Computed values

crystal & symmetry & case & theory & result \\
\hline
Lu₂HgO₄ & C2/m & - & r2SCAN & rigidity modulus 54 GPa; Young's modulus E 143 GPa \\
ordered Ga₀.₇₅Al₀.₂₅N & P2₁/m & carriers: holes & HSE06 with spin-orbit coupling where it matters, averaged at 300 K, over all directions & HSE06 mean hole effective mass m_h* 0.77 m₀ \\
SrLaScIrSiO3 & P4/nmm & (001) surface & r2SCAN & vacuum work function 1.21 eV \\
CaSi₄O₉ & C2 & - & r2SCAN & energy gain upon hole self-trapping 1.04 eV; self-trapped hole level depth 2.63 eV; O-site self-trapped hole (STH) level above the valence band edge 2.63 eV \\
Ni₉Sb₈ & P-6m2 & compare: mixture & BEEF-vdW against the same mixture relaxed again & BEEF-vdW energy relative to the mixture of competing phases 19 meV atom⁻¹ \\
Sc₄Hf₃O₁₂ & P-1 & - & HSE06 & calculated electronic band gap 6.02 eV \\
MgBe6N4 & R-3m & - & r2SCAN & net magnetization 0.00 μ_B/atom \\
LaAs3O9 & C2221 & - & r2SCAN & crystal density 4.16 g/cm3; energy above the lowest-energy combination of other phases 31 meV atom⁻¹; energy of cohesion 4.76 eV per atom \\
W₁₃Mo₃S₃₁ & R3m & - & r2SCAN+rVV10 & net magnetization 0.00 μ_B/atom \\
La2CuGaO6 & R-3 & - & r2SCAN & rigidity modulus 70 GPa; Young's modulus E 186 GPa \\
BeGaAlO4 & Pnma & interstitial F & the study of a defect (r2SCAN, against HSE06's band edges) & defect formation energy E_f (E_F at midgap, most favorable chemical potentials) 4.32 eV; fluorine interstitial defect formation energy relative to the pure element, with the Fermi level at midgap 1.41 eV \\
BeCN₂ & I-4m2 & - & HSE06 & calculated direct band gap 5.61 eV; crystal density 2.15 g/cm3 \\
Ti3Re23Si3 & R3m & - & r2SCAN & crystal density 17.58 g/cm3; energy of cohesion 7.16 eV per atom; D(E_F) 0.69 per eV per atom \\
NaSr₆O₆F & P1 & (1-11) facet & PBEsol & E_surf 0.70 J m⁻² \\
Th₅Si₄ & P6/mmm & (11-21) facet & r2SCAN & E_surf 1.44 J m⁻² \\
BiGa₂AsO₆ & R3 & - & r2SCAN & net magnetization 0.00 μ_B/atom \\